Simulation summary

According to transition-state theory on optB88-vdW//r²SCAN+rVV10, the reaction O-H* + HfCp(NMe2)3 → O-Hf(C5H5)(NMe2)2* + HNMe2 (HfCp(NMe2)3 = (cyclopentadienyl)tris(dimethylamido)hafnium) on hydroxylated wurtzite ZnO(0001), with 5.6 bridging OH per nm² (1.08 nm² cell, gas at 10 Pa) (remark: r2SCAN+rVV10 missed its lab check on sticking probabilities; a lower path may exist; a lower, reacted state exists; includes a rearrangement of the surface; other bonds change too; the adsorbed molecule has a nearly broken bond; the polar slab has an unscreened field) has a log10 of the net rate per site in s⁻¹, ignoring competing reactions (150 °C) of 4.1, a log10 of the net rate per site in s⁻¹, ignoring competing reactions (250 °C) of 4.1, a log10 of the net rate per site in s⁻¹, ignoring competing reactions (350 °C) of 4.0 and a log10 of the net rate per site in s⁻¹, ignoring competing reactions (450 °C) of 4.0. At the transition-state theory on r²SCAN+rVV10 level, the reaction Ru(EtCp)2 → Ru(EtCp)* + EtCp* (Ru(EtCp)2 = bis(ethylcyclopentadienyl)ruthenium) at a full inhibitor layer of 1,3-diisopropylimidazol-2-ylidene (bound by IiPr → IiPr*; 1.3 per nm²) on bare (111) face of copper (1.48 nm² slab cell, gas phase at 10 Pa) (remark: not checked against measurements; the product can fall back, so it assumes a further step that takes 1 s; with estimated vibrations) shows a log10 of the net rate per site in s⁻¹, ignoring competing reactions (150 °C) of -30.5, a log10 of the net rate per site in s⁻¹, ignoring competing reactions (250 °C) of -27.1 and a log10 of the net rate per site in s⁻¹, ignoring competing reactions (350 °C) of -24.8. According to transition-state theory on ωB97M-V//r²SCAN+rVV10, the reaction N-H* + Ru(tmm)(CO)3 → N-Ru(CO)3(tmm·H)* (Ru(tmm)(CO)3 = tricarbonyl(trimethylenemethane)ruthenium) on NH2/H-terminated Si(100)-(2×1) (one of each per dimer, all NH2 on the same side of the dimer row) (1.18 nm² slab cell, gas phase at 10 Pa) (remark: r2SCAN+rVV10 missed its lab check on sticking probabilities; the product can fall back, so it assumes a further step that takes 1 s; the saddle may be that of another motion; with estimated vibrations) has a log10 of the net rate per site in s⁻¹, ignoring competing reactions (150 °C) of -13.7, a log10 of the net rate per site in s⁻¹, ignoring competing reactions (250 °C) of -13.8, a log10 of the net rate per site in s⁻¹, ignoring competing reactions (350 °C) of -13.9 and a log10 of the net rate per site in s⁻¹, ignoring competing reactions (450 °C) of -13.9. According to transition-state theory on rev-vdW-DF2//r²SCAN+rVV10, the reaction [C5H15N2Si]* + Hf(NMe2)4 → NMe2* + [C5H15N2Si]Hf(NMe2)3* (Hf(NMe2)4 = tetrakis(dimethylamido)hafnium) at a full inhibitor layer of tris(dimethylamino)(methyl)silane (bound by SiMe(NMe2)3 → SiC5H15N2* + C2H6N*; 1.3 per nm²) on bare (110) face of tungsten (1.48 nm² slab cell, gas phase at 10 Pa) (remark: not checked against measurements; from a constrained structure, not a true saddle; the final products' energy is unknown; with estimated vibrations) has a log10 of the net rate per site in s⁻¹, ignoring competing reactions (150 °C) of -42.6, a log10 of the net rate per site in s⁻¹, ignoring competing reactions (250 °C) of -35.8 and a log10 of the net rate per site in s⁻¹, ignoring competing reactions (350 °C) of -31.1. According to transition-state theory on r²SCAN+rVV10, the reaction O-[C4H12NSi]* + Hf(NMe2)4 → O-Hf(NMe2)3* + [C4H12NSi]NMe2 (Hf(NMe2)4 = tetrakis(dimethylamido)hafnium) at a full inhibitor layer of bis(dimethylamino)dimethylsilane (bound by SiMe2(NMe2)2 + H* → SiC4H12N* + C2H7N; 1.7 per nm²) on amorphous HfO2 with 6.7 OH per nm² (1.19 nm² cell, gas at 10 Pa) (remark: not checked against measurements; a higher saddle may lie on the way; an unconfirmed saddle; one patch of a glass that a learned potential made; other bonds change too; with estimated vibrations) has a log10 of the net rate per site in s⁻¹, ignoring competing reactions (150 °C) of -17.6, a log10 of the net rate per site in s⁻¹, ignoring competing reactions (250 °C) of -15.6 and a log10 of the net rate per site in s⁻¹, ignoring competing reactions (350 °C) of -14.2. At the transition-state theory on optB88-vdW//r²SCAN+rVV10 level, the reaction O-H* + Ru(EtCp)2 → O-Ru(EtCp)* + EtCpH (Ru(EtCp)2 = bis(ethylcyclopentadienyl)ruthenium) at a full inhibitor layer of (tert-butyl)(dimethylamino)dimethylsilane (bound by SiMe2(tBu)(NMe2) + H* → SiC6H15* + C2H7N; 2.1 per nm²) on amorphous SiO2 surface with an OH density of 4.1 nm⁻² (1.45 nm² slab cell, gas phase at 10 Pa) (remark: not checked against measurements; an unconfirmed saddle; one patch of a glass that a learned potential made; the separated products may be too high; the slab has a lower form; with estimated vibrations) shows a log10 of the net rate per site in s⁻¹, ignoring competing reactions (150 °C) of -18.0, a log10 of the net rate per site in s⁻¹, ignoring competing reactions (250 °C) of -15.2 and a log10 of the net rate per site in s⁻¹, ignoring competing reactions (350 °C) of -13.2. At the transition-state theory on rev-vdW-DF2//r²SCAN+rVV10 level, the reaction C4H7O* + H2 → butanal + H* at a full inhibitor layer of butanal (bound by butanal → C4H7O* + ½ H2; 5.4 per nm²) on bare Pt(111) (1.67 nm² cell, gas at 10 Pa) (remark: r2SCAN+rVV10 missed its lab check on layers' densities and losses; a barrierless path may exist; a higher saddle may lie on the way; an unconfirmed saddle; the loss may only thin the layer) shows a log10 of the net rate per site in s⁻¹, ignoring competing reactions (150 °C) of -4.9, a log10 of the net rate per site in s⁻¹, ignoring competing reactions (250 °C) of -3.5, a log10 of the net rate per site in s⁻¹, ignoring competing reactions (350 °C) of -2.5 and a log10 of the net rate per site in s⁻¹, ignoring competing reactions (450 °C) of -1.8. At the transition-state theory on optB88-vdW//r²SCAN+rVV10 level, the reaction Ru(dmpd)* + H2 → RuH* + Hdmpd on amorphous TiO2 with an OH density of 4.1 nm⁻² and an adsorbed O-Ru(dmpd)* left by O-H* + Ru(dmpd)2 with loss of Hdmpd (1.46 nm² slab cell, gas phase at 10 Pa) (remark: not checked against measurements; one patch of a glass that a learned potential made; the precursor's own reaction is doubtful; the product can fall back, so it assumes a further step that takes 1 s; with estimated vibrations) shows a log10 of the net rate per site in s⁻¹, ignoring competing reactions (150 °C) of -8.8, a log10 of the net rate per site in s⁻¹, ignoring competing reactions (250 °C) of -9.4, a log10 of the net rate per site in s⁻¹, ignoring competing reactions (350 °C) of -9.8 and a log10 of the net rate per site in s⁻¹, ignoring competing reactions (450 °C) of -10.0. At the transition-state theory on optB88-vdW//r²SCAN+rVV10 level, the reaction Ru(EtCp)2 → Ru(EtCp)* + EtCp* (Ru(EtCp)2 = bis(ethylcyclopentadienyl)ruthenium) at a full inhibitor layer of butanethiol (bound by BuSH → C4H9S* + ½ H2; 7.0 per nm²) on bare Rh(111) (0.99 nm² cell, gas at 10 Pa) (remark: not checked against measurements; a surface atom is drawn up, over an unknown barrier; from a constrained structure, not a true saddle; its electronic state is in doubt; r2SCAN+rVV10's magnetism here may be an artefact; the final products' energy is unknown; the top may be a constrained point on the way into the layer; with estimated vibrations) shows a log10 of the net rate per site in s⁻¹, ignoring competing reactions (150 °C) of -48.9, a log10 of the net rate per site in s⁻¹, ignoring competing reactions (250 °C) of -39.9 and a log10 of the net rate per site in s⁻¹, ignoring competing reactions (350 °C) of -33.7. At the transition-state theory on r²SCAN+rVV10 level, the reaction Ru(EtCp)2 → C14H17Ru* + H* (by C-H scission; Ru(EtCp)2 = bis(ethylcyclopentadienyl)ruthenium) at a full inhibitor layer of aniline (bound by aniline → C6H6N* + ½ H2; 4.3 per nm²) on bare (110) face of NiAl (0.92 nm² slab cell, gas phase at 10 Pa) (remark: not checked against measurements; from a constrained structure, not a true saddle; the final products' energy is unknown; with estimated vibrations) shows a log10 of the net rate per site in s⁻¹, ignoring competing reactions (150 °C) of -37.1, a log10 of the net rate per site in s⁻¹, ignoring competing reactions (250 °C) of -30.1 and a log10 of the net rate per site in s⁻¹, ignoring competing reactions (350 °C) of -25.3. At the transition-state theory on optB88-vdW//r²SCAN+rVV10 level, the reaction N-H* + Ir(MeCp)(chd) → N-Ir(chd)* + MeCpH (Ir(MeCp)(chd) = (1,3-cyclohexadiene)(methylcyclopentadienyl)iridium) on a-Si3N4 slab terminated by NH2 (4.3 nm⁻²) and NH (4.3 nm⁻²) (1.16 nm² slab cell, gas phase at 10 Pa) (remark: r2SCAN+rVV10 missed its lab check on sticking probabilities; a higher saddle may lie on the way; includes a surface proton's move; its edge-sharing tetrahedra may be unusually reactive; one patch of a glass that a learned potential made; the slab has a lower form) shows a log10 of the net rate per site in s⁻¹, ignoring competing reactions (150 °C) of -10.1, a log10 of the net rate per site in s⁻¹, ignoring competing reactions (250 °C) of -8.6, a log10 of the net rate per site in s⁻¹, ignoring competing reactions (350 °C) of -7.6 and a log10 of the net rate per site in s⁻¹, ignoring competing reactions (450 °C) of -6.8. At the transition-state theory on optB88-vdW//r²SCAN+rVV10 level, the reaction O-[C3H9Si]* + MoO2Cl2 → O-MoOCl2(O[C3H9Si])* at a full inhibitor layer of (dimethylamino)trimethylsilane (bound by SiMe3(NMe2) + H* → SiC3H9* + C2H7N; 2.3 per nm²), less one molecule per cell, on hydroxylated rutile SnO2(110), with 4.7 terminal OH and 4.7 bridging OH per nm² (1.29 nm² slab cell, gas phase at 10 Pa) (remark: not checked against measurements; a structure isn't fully relaxed; from a constrained structure, not a true saddle; sensitive to the slab's thickness; the product can fall back, so it assumes a further step that takes 1 s; with estimated vibrations) shows a log10 of the net rate per site in s⁻¹, ignoring competing reactions (250 °C) of -9.4, a log10 of the net rate per site in s⁻¹, ignoring competing reactions (400 °C) of -8.2 and a log10 of the net rate per site in s⁻¹, ignoring competing reactions (550 °C) of -9.1. At the transition-state theory on optB88-vdW//r²SCAN+rVV10 level, the reaction MoCl5 → MoCl4* + Cl* at a full inhibitor layer of methanesulfonic acid (bound by MeSO3H → CH3SO3* + ½ H2; 5.6 per nm²) on bare (100) face of TiN (1.78 nm² slab cell, gas phase at 10 Pa) (remark: not checked against measurements; from a constrained structure, not a true saddle; the adsorbed precursor is ionized, so this holds only at about one per cell; the final products' energy is unknown; with estimated vibrations) shows a log10 of the net rate per site in s⁻¹, ignoring competing reactions (250 °C) of -36.1, a log10 of the net rate per site in s⁻¹, ignoring competing reactions (400 °C) of -28.6 and a log10 of the net rate per site in s⁻¹, ignoring competing reactions (550 °C) of -23.8. According to transition-state theory on optB88-vdW//r²SCAN+rVV10, the reaction Ru(chd)(CO)3 → Ru(chd)(CO)2* + CO (Ru(chd)(CO)3 = tricarbonyl(1,3-cyclohexadiene)ruthenium) on amorphous WO3 with 4.1 OH per nm² (a model of tungsten's native oxide) (1.46 nm² cell, gas at 10 Pa) (remark: r2SCAN+rVV10 missed its lab check on sticking probabilities; a lower path may exist; one patch of a glass that a learned potential made) has a log10 of the net rate per site in s⁻¹, ignoring competing reactions (150 °C) of -9.0, a log10 of the net rate per site in s⁻¹, ignoring competing reactions (250 °C) of -7.2, a log10 of the net rate per site in s⁻¹, ignoring competing reactions (350 °C) of -6.0 and a log10 of the net rate per site in s⁻¹, ignoring competing reactions (450 °C) of -5.1. At the transition-state theory on optB88-vdW//r²SCAN+rVV10 level, the reaction Mo(MeCp)(CO)2(NO) → Mo(CO)2(NO)* + MeCp* (Mo(MeCp)(CO)2(NO) = dicarbonyl(methylcyclopentadienyl)(nitrosyl)molybdenum) on amorphous Ta2O5 with 4.7 OH per nm² (1.27 nm² cell, gas at 10 Pa) (remark: r2SCAN+rVV10 missed its lab check on sticking probabilities; one patch of a glass that a learned potential made; the product can fall back, so it assumes a further step that takes 1 s; the saddle may be that of another motion; the slab has a lower form; with estimated vibrations) shows a log10 of the net rate per site in s⁻¹, ignoring competing reactions (150 °C) of -9.8, a log10 of the net rate per site in s⁻¹, ignoring competing reactions (250 °C) of -9.9, a log10 of the net rate per site in s⁻¹, ignoring competing reactions (350 °C) of -10.7 and a log10 of the net rate per site in s⁻¹, ignoring competing reactions (450 °C) of -11.2. At the transition-state theory on HSE06-D3(BJ)//r²SCAN+rVV10 level, the reaction [C6H6N]* + HfCl4 → Cl* + [C6H6N]HfCl3 at a full inhibitor layer of aniline (bound by aniline + OH* → C6H6N* + H2O; 3.3 per nm²), less one molecule per cell, on hexagonal La2O3(0001) surface with a hydroxyl density of 10.0 OH/nm² (1.20 nm² slab cell, gas phase at 10 Pa) (remark: not checked against measurements; from a constrained structure, not a true saddle; in the adsorbed product the ligand only bridges to the surface; the constraint may raise the top; the products lie above the transition state; the slab has a lower form; the surface has many forms, and lower ones may exist; with estimated vibrations) shows a log10 of the net rate per site in s⁻¹, ignoring competing reactions (150 °C) of 1.9, a log10 of the net rate per site in s⁻¹, ignoring competing reactions (250 °C) of 4.1 and a log10 of the net rate per site in s⁻¹, ignoring competing reactions (350 °C) of 4.1. According to transition-state theory on rev-vdW-DF2//r²SCAN+rVV10, the reaction MoCl5 → MoCl4* + Cl* at a full inhibitor layer of aniline (bound by aniline → C6H6N* + H*; 4.5 per nm²) on bare C54-phase TiSi2(001) (1.57 nm² slab cell, gas phase at 10 Pa) (remark: not checked against measurements; from a constrained structure, not a true saddle; its electronic state is in doubt; other bonds change too; the adsorbed precursor is ionized, so this holds only at about one per cell; the inhibitors move aside, over an unknown barrier; the product can fall back, so it assumes a further step that takes 1 s; the slab has a lower form; the top may be a constrained point on the way into the layer; with estimated vibrations) has a log10 of the net rate per site in s⁻¹, ignoring competing reactions (250 °C) of -19.8, a log10 of the net rate per site in s⁻¹, ignoring competing reactions (400 °C) of -15.9 and a log10 of the net rate per site in s⁻¹, ignoring competing reactions (550 °C) of -13.5. At the transition-state theory on r²SCAN+rVV10 level, the reaction Ru(dmpd)* + H2 → RuH* + Hdmpd on AlN(0001), with NH2 on three in four of the top Al atoms and NH3 on the rest, carrying the product of N-H* + Ru(dmpd)2 → N-Ru(dmpd)* + Hdmpd (1.00 nm² slab cell, gas phase at 10 Pa) (remark: not checked against measurements; a structure isn't fully relaxed; the polar slab has an unscreened field; the precursor's own reaction is doubtful; the product can fall back, so it assumes a further step that takes 1 s; the reference surface relaxed to a lower form; the saddle may be that of another motion) shows a log10 of the net rate per site in s⁻¹, ignoring competing reactions (150 °C) of -16.1, a log10 of the net rate per site in s⁻¹, ignoring competing reactions (250 °C) of -14.8, a log10 of the net rate per site in s⁻¹, ignoring competing reactions (350 °C) of -14.0 and a log10 of the net rate per site in s⁻¹, ignoring competing reactions (450 °C) of -12.5. According to transition-state theory on r²SCAN+rVV10, the reaction InCp → In* + C5H5* (InCp = (cyclopentadienyl)indium) at a full inhibitor layer of aniline (bound by aniline → C6H6N* + ½ H2; 2.6 per nm²), less one molecule per cell, on bare Mo(110) (1.54 nm² cell, gas at 10 Pa) (remark: not checked against measurements; the product can fall back, so it assumes a further step that takes 1 s; with estimated vibrations) has a log10 of the net rate per site in s⁻¹, ignoring competing reactions (150 °C) of 2.5, a log10 of the net rate per site in s⁻¹, ignoring competing reactions (250 °C) of 2.0 and a log10 of the net rate per site in s⁻¹, ignoring competing reactions (350 °C) of 1.7. At the transition-state theory on r²SCAN+rVV10 level, the reaction MoCl5 → MoCl4* + Cl* at a full inhibitor layer of 3-hexyne (bound by hexyne → C6H10*; 0.6 per nm²) on amorphous-like RuO2 layer on Ru(0001) with 3.8 surface OH per nm² (modelling Ru's native oxide) (1.57 nm² slab cell, gas phase at 10 Pa) (remark: not checked against measurements; from a constrained structure, not a true saddle; its electronic state is in doubt; one patch of a glass that a learned potential made; the product can fall back, so it assumes a further step that takes 1 s; with estimated vibrations) shows a log10 of the net rate per site in s⁻¹, ignoring competing reactions (250 °C) of -1.9, a log10 of the net rate per site in s⁻¹, ignoring competing reactions (400 °C) of -1.4 and a log10 of the net rate per site in s⁻¹, ignoring competing reactions (550 °C) of -2.6. According to transition-state theory on optB88-vdW//r²SCAN+rVV10, the reaction Hf(OiPr)4 → Hf(OiPr)3* + OiPr* (Hf(OiPr)4 = tetraisopropoxohafnium) on bare (0001) face of cobalt (1.47 nm² slab cell, gas phase at 10 Pa) (remark: r2SCAN+rVV10 missed its lab check on sticking probabilities; the product can fall back, so it assumes a further step that takes 1 s) has a log10 of the net rate per site in s⁻¹, ignoring competing reactions (150 °C) of 3.8, a log10 of the net rate per site in s⁻¹, ignoring competing reactions (250 °C) of 3.4, a log10 of the net rate per site in s⁻¹, ignoring competing reactions (350 °C) of 2.9 and a log10 of the net rate per site in s⁻¹, ignoring competing reactions (450 °C) of 0.6. At the transition-state theory on rev-vdW-DF2//r²SCAN+rVV10 level, the reaction Ru(tmm)(CO)3 → C7H5O3Ru* + H* (by C-H scission, and then H2O leaves to the gas; Ru(tmm)(CO)3 = tricarbonyl(trimethylenemethane)ruthenium) at a full inhibitor layer of 3-hexyne (bound by hexyne + H* → C6H11*; 2.8 per nm²), less one molecule per cell, on native oxide of Co metal (wurtzite CoO(0001) model, 5.7 bridging OH groups per nm²) (1.40 nm² slab cell, gas phase at 10 Pa) (remark: not checked against measurements; from a constrained structure, not a true saddle; the highest top is that of the by-product's leaving; the true top may be higher; this method nearly closes the oxide's gap; with estimated vibrations) shows a log10 of the net rate per site in s⁻¹, ignoring competing reactions (150 °C) of -15.8, a log10 of the net rate per site in s⁻¹, ignoring competing reactions (250 °C) of -12.9 and a log10 of the net rate per site in s⁻¹, ignoring competing reactions (350 °C) of -11.0. At the transition-state theory on rev-vdW-DF2//r²SCAN+rVV10 level, the reaction O-H* + MoCl5 → O-MoCl4* + HCl at a full inhibitor layer of 1,2-ethanedithiol (bound by ethanedithiol + OH* → C2H5S2* + H2O; 2.7 per nm²) on amorphous Al2O3 surface with an OH density of 7.2 nm⁻² (1.11 nm² slab cell, gas phase at 10 Pa) (remark: not checked against measurements; an unconfirmed saddle; one patch of a glass that a learned potential made; the separated products may be too high; the slab has a lower form; with estimated vibrations) shows a log10 of the net rate per site in s⁻¹, ignoring competing reactions (250 °C) of -8.2, a log10 of the net rate per site in s⁻¹, ignoring competing reactions (400 °C) of -6.9 and a log10 of the net rate per site in s⁻¹, ignoring competing reactions (550 °C) of -6.0. According to transition-state theory on rev-vdW-DF2//r²SCAN+rVV10, the reaction Ru(tmm)(CO)3 → Ru(tmm)(CO)3* (between the inhibitors; Ru(tmm)(CO)3 = tricarbonyl(trimethylenemethane)ruthenium) at a full inhibitor layer of butyl(dimethylamino)dimethylsilane (bound by SiMe2(nBu)(NMe2) → SiC8H20N* + ½ H2; 1.9 per nm²) on bare (0001) face of ruthenium (1.57 nm² slab cell, gas phase at 10 Pa) (remark: not checked against measurements; from a constrained structure, not a true saddle; the inhibitors move aside, over an unknown barrier; the top may be a constrained point on the way into the layer; with estimated vibrations) has a log10 of the net rate per site in s⁻¹, ignoring competing reactions (150 °C) of -4.1, a log10 of the net rate per site in s⁻¹, ignoring competing reactions (250 °C) of -3.6 and a log10 of the net rate per site in s⁻¹, ignoring competing reactions (350 °C) of -3.3.